Relaxed structures from a DFT study of a free-standing (111) film of 8 cation layers cut from polar orthorhombic (Pca21) ZrO2; polar axis c, with 4 H2O taken up on each face and 1 × (H⁺ taken off on the positive face and H⁺ added on the negative face) per 46 Å² cell

They can include metastable forms, forms that only their symmetry keeps from distorting, and reference structures, such as a clean host or a free molecule. Many lattices were held, and may come from another functional. Learned potentials proposed many of the starting structures, and made any amorphous part.

A film (16 H, 72 O and 32 Zr atoms), relaxed in r2SCAN+rVV10:
120
Lattice="7.1749 0 0 3.5716 6.3778 0 0 0 42.1" pbc="T T F"
H 3.652 5.134 6.992
H 6.625 4.67 7.336
H 5.14 2.796 7.585
O 3.5 4.367 7.552
H 8.976 3.488 7.738
O 5.751 2.057 7.774
H 6.673 2.421 7.773
H 8.76 5.903 7.923
O 6.263 5.017 8.153
O 8.248 3.142 8.292
H 5.18 6.124 8.314
O 0.905 0.242 8.839
O 8.829 5.879 8.882
O 3.633 2.566 9.328
Zr 3.506 4.755 9.611
Zr 1.817 1.804 9.873
Zr 7.225 4.573 9.945
Zr 5.246 1.421 9.965
O 6.901 2.54 10.275
O 3.418 0.254 10.526
O 9.117 3.843 10.724
O 5.168 4.544 10.729
O 9.999 6.371 11.05
O 1.62 1.462 11.907
O 4.617 2.063 11.89
O 7.252 4.654 12.231
Zr 3.467 0.436 12.661
Zr 5.402 3.732 12.748
Zr 7.163 0.254 12.919
Zr 8.859 3.398 12.87
O 3.386 4.504 13.008
O 6.975 2.307 13.483
O 5.443 5.805 13.604
O 5.174 0.156 13.748
O 2.837 2.022 14.047
O 8.223 4.077 14.817
O 5.179 3.465 14.857
O 7.252 0.286 15.199
Zr 7.044 2.471 15.618
Zr 8.959 5.741 15.727
Zr 5.242 5.394 15.8
O 3.369 0.132 15.935
Zr 3.577 2.275 15.906
O 3.37 4.323 16.449
O 5.446 1.441 16.58
O 1.565 2.182 16.72
O 6.422 4.04 16.994
O 8.742 5.481 17.832
O 4.629 6.082 17.773
O 3.644 2.299 18.17
Zr 3.439 4.49 18.586
Zr 1.774 1.373 18.689
Zr 5.239 1.032 18.771
O 6.937 2.15 18.903
Zr 7.147 4.29 18.87
O 6.939 6.337 19.419
O 9.014 3.459 19.546
O 5.135 4.193 19.681
O 10.001 6.058 19.956
O 4.631 1.718 20.741
O 1.563 1.12 20.799
O 7.21 4.314 21.135
Zr 3.436 0.129 21.554
Zr 8.809 3.049 21.736
Zr 5.342 3.391 21.651
Zr 3.538 6.305 21.837
O 3.333 4.166 21.863
O 6.935 1.976 22.385
O 5.407 5.477 22.515
O 8.704 6.207 22.65
O 2.83 1.699 22.919
O 8.205 3.735 23.706
O 5.134 3.142 23.765
O 3.601 6.325 24.103
Zr 7.002 2.143 24.511
Zr 8.91 5.404 24.633
Zr 5.198 5.066 24.702
Zr 3.546 1.949 24.8
O 6.899 6.182 24.839
O 3.33 3.987 25.364
O 5.403 1.12 25.477
O 1.53 1.832 25.593
O 6.419 3.721 25.875
O 4.583 5.736 26.679
O 8.726 5.171 26.75
O 3.603 1.978 27.061
Zr 3.405 4.161 27.51
Zr 1.736 1.044 27.551
Zr 5.193 0.724 27.692
O 6.904 1.81 27.773
Zr 7.11 3.953 27.754
O 6.874 6.003 28.263
O 1.783 3.115 28.422
O 5.131 3.815 28.57
O 9.955 5.752 28.898
O 1.54 0.785 29.668
O 4.504 1.398 29.665
O 7.26 4.075 30.073
Zr 6.899 6.158 30.379
Zr 1.552 2.669 30.597
Zr 5.312 3.094 30.599
O 3.197 3.844 30.751
Zr 3.502 6.01 30.767
O 6.831 1.724 31.132
O 5.302 5.146 31.227
O 8.626 5.971 31.743
O 2.653 1.227 31.879
H 5.072 0.394 32.289
H 3.343 1.723 32.37
H 8.459 4.493 32.637
O 4.776 2.698 32.673
O 8.5 3.512 32.713
H 1.313 0.019 33.012
H 4.207 3.421 32.969
O 3.939 6.204 33.14
H 7.809 3.158 33.319
H 7.189 0.638 33.573
H 5.852 2.424 33.618
O 6.692 2.187 34.186
H 6.468 2.334 35.108
